Calculated properties

| Formula | Space group | Case | Method | Remark | Result | observed |
|---|---|---|---|---|---|---|
| B6 Th1 | Pm-3m | -1.6% biaxial strain in the (001) plane | GGA-PBEsol | - | electronic DOS in a window of about ±0.2 eV centered on the Fermi energy 0.215 states/eV per atom; strain energy 9.126 meV/atom; ⟨σ$_∥$⟩ (tension positive) -9.754 GPa | - |
| Co1 O4 Pt2 Zn1 | P2/m | -3% biaxial strain in the (100) plane | rev-vdW-DF2 | - | electronic DOS in a window of about ±0.2 eV centered on the Fermi energy 0.573 states/eV per atom | - |
| Mn1 Ni6 V1 | Pmm2 | +1.5% shear strain between [010] and [100] | GGA-PBEsol | - | electronic DOS in a window of about ±0.2 eV centered on the Fermi energy 0.856 states/eV per atom; near-E$_F$ spin polarization 6.49 %; maximum atom-resolved spin moment 2.865 Bohr magnetons; strain energy 0.540 meV/atom; shear stress 1.067 GPa | - |
| Co1 Pt2 Si6 | I4/mmm | on the lattice of CoNi2Si6 | GGA-PBE | - | electronic DOS in a window of about ±0.2 eV centered on the Fermi energy 0.127 states/eV per atom | - |
| Ba3 C1 | P6$_3$/mcm | +0.5% biaxial strain in the (0001) plane | GGA-PBE | - | electronic DOS in a window of about ±0.2 eV centered on the Fermi energy 0.944 states/eV per atom | - |
| Ac2 Sn1 Zn1 | Fm-3m | - | rSCAN | - | electronic DOS in a window of about ±0.2 eV centered on the Fermi energy 0.790 states/eV per atom; Fermi-surface average of v$_F$ 4.004 10⁵ m/s | - |
| Zn3 Zr1 | Pm-3m | - | DFT-LDA | - | electronic DOS in a window of about ±0.2 eV centered on the Fermi energy 0.637 states/eV per atom; Fermi-surface average of v$_F$ 4.324 10⁵ m/s | - |
| 1T-NiTe$_2$ | P-3m1 | -2% biaxial strain in the (0001) plane | DFT-LDA | doubtful: the average over energy may be far from the value at the Fermi level itself, and can even change the other way | electronic DOS in a window of about ±0.2 eV centered on the Fermi energy 0.554 states/eV per atom | - |
| B2 ScAg | - | - | r2SCAN meta-GGA | - | electronic DOS in a window of about ±0.2 eV centered on the Fermi energy 0.709 states/eV per atom; Fermi-surface average of v$_F$ 5.291 10⁵ m/s | - |
| Cu1 Pt7 | Fm-3m | - | GGA-PBE | - | electronic DOS in a window of about ±0.2 eV centered on the Fermi energy 1.278 states/eV per atom | - |
| C1 Hf1 Pb1 Sn1 | P3m1 | - | revPBE | - | electronic DOS in a window of about ±0.2 eV centered on the Fermi energy 0.563 states/eV per atom | - |
| Au5 Sn1 | R32 | -0.8% biaxial strain in the (10-10) plane | GGA-PBEsol | - | electronic DOS in a window of about ±0.2 eV centered on the Fermi energy 0.279 states/eV per atom; ⟨σ$_∥$⟩ (tension positive) -0.990 GPa | - |
| Fe1 Ni1 | P-6m2 | +4.5% shear strain between [1-100] and [0001] | GGA-PBEsol | - | electronic DOS in a window of about ±0.2 eV centered on the Fermi energy 0.929 states/eV per atom; Fermi-surface average of v$_F$ 3.178 10⁵ m/s; near-E$_F$ spin polarization -41.54 %; maximum atom-resolved spin moment 2.369 Bohr magnetons; strain energy 5.256 meV/atom; shear stress 3.451 GPa | unstrained Fe0.5Ni0.5 (alloy, Fm-3m): ordered moment = 2.54 μB (single crystal, for Fe, 300 K, disordered, neutron scattering) |
| N2 Ta1 Ti1 | P4/mmm | - | GGA-PBEsol | - | electronic DOS in a window of about ±0.2 eV centered on the Fermi energy 0.444 states/eV per atom | - |
| LiTi3O4 | Cmmm | at 15 GPa | PBE+U | - | electronic DOS in a window of about ±0.2 eV centered on the Fermi energy 0.339 states/eV per atom | - |
| C4 Mo1 Nb1 Ta2 | R3m | - | rev-vdW-DF2 | - | electronic DOS in a window of about ±0.2 eV centered on the Fermi energy 0.399 states/eV per atom | - |
| antifluorite Mg$_2$Pb | - | - | AM05 | doubtful | electronic DOS in a window of about ±0.2 eV centered on the Fermi energy 0.087 states/eV per atom | - |
| As1 Cd1 Sc1 Ta1 | Pmmn | - | GGA-PBEsol | - | electronic DOS in a window of about ±0.2 eV centered on the Fermi energy 0.634 states/eV per atom | - |
| LuTiAl2O6 | P4/mmm | - | GGA-PBEsol | - | electronic DOS in a window of about ±0.2 eV centered on the Fermi energy 0.291 states/eV per atom; near-E$_F$ spin polarization 99.90 %; maximum atom-resolved spin moment 0.977 Bohr magnetons | - |
| Au2In2SnSb | P-4m2 | - | GGA-PBEsol | - | electronic DOS in a window of about ±0.2 eV centered on the Fermi energy 0.397 states/eV per atom | - |
| C1 O1 Sc2 | R-3m | - | DFT-LDA | doubtful | electronic DOS in a window of about ±0.2 eV centered on the Fermi energy 0.093 states/eV per atom | - |
| Hf2 Ti7 | Amm2 | +1% uniaxial strain along [100] | AM05 | - | electronic DOS in a window of about ±0.2 eV centered on the Fermi energy 0.949 states/eV per atom; strain energy 1.187 meV/atom; tension-positive uniaxial stress 2.241 GPa | - |
| GaNi3 | Pm-3m | - | GGA-PBEsol | - | electronic DOS in a window of about ±0.2 eV centered on the Fermi energy 0.938 states/eV per atom; Fermi-surface average of v$_F$ 2.339 10⁵ m/s; near-E$_F$ spin polarization -40.09 %; maximum atom-resolved spin moment 0.257 Bohr magnetons; direction-averaged ω$_p$ 4.340 eV; orientationally averaged ρλ figure of merit 9.464 10⁻¹⁶ Ω m² | - |
| Au2 Br1 Cl1 | Amm2 | - | GGA-PBE | - | electronic DOS in a window of about ±0.2 eV centered on the Fermi energy 0.195 states/eV per atom; Fermi-surface average of v$_F$ 3.595 10⁵ m/s | - |